Computed values

| Compound | Space group | Case | Method | Remark | Volume [Å³ per atom] |
|---|---|---|---|---|---|
| Be2F3I | Cm | +1% uniaxial strain along [010] | HSE06+D3 | - | 20.3 |
| Zn2CdHg4STe6 | Cm | - | DFT-PBEsol | - | 31.0 |
| In3Ga4Sb4As3 | R3m | - | DFT-r2SCAN | - | 28.8 |
| BaGeAs₂O₈ | C2/m, No. 12 | - | AM05 | - | 14.0 |
| Pt3Au8 | C2/m | - | EAM (force field) | - | 16.3 |
| WNb₂TaC₄ | R3m, No. 160 | R3m-type order, 20% pairs of dissimilar atoms | DFT-r2SCAN | - | 11.0 |
| MgB2S4 | I4/m | - | B3LYP | - | 18.5 |
| HgMg₂Se₂Te | Cm, No. 8 | - | PET-MAD-S 1.6 (machine-learned potential) | - | 29.6 |
| Na2InFeO4 | P2/m | - | MACE-MPA-0 (machine-learned potential) | - | 12.1 |
| BaSe2Mo2O11 | Cmc21 | +1.5% biaxial strain in the (010) plane | DFT-PBEsol | - | 15.5 |
| FeMn₃B₃C | Pm, No. 6 | - | DFT-HSE06 | doubtful: it relaxed to a cell whose proportions differ from the given one's by over 8% | 9.0 |
| ScNbMnFe | P42/mmc | - | MS-PBEl | doubtful | 14.5 |
| Cr6GaGe | Pm-3 | +1.2% biaxial strain in the (001) plane | DFT-r2SCAN | - | 11.9 |
| RhZnF₆ | R3̄, No. 148 | - | SevenNet-l3i5 (machine-learned potential) | - | 12.9 |
| Ir₃TiSiGe | P6̄m2, No. 187 | - | DFT-PBEsol | - | 14.2 |
| ZnFeTa₂ | P4/mmm, No. 123 | - | MACE-MPA-0 (machine-learned potential) | - | 15.2 |